Ni$_{2}$ZrSc (Amm2, no. 38) by r2SCAN -> volume 16 Å³/atom
Mn$_{3}$Ni$_{3}$Li$_{4}$Te$_{2}$O$_{16}$ (Cm, no. 8) by r²SCAN+U -> volume 10 Å³/atom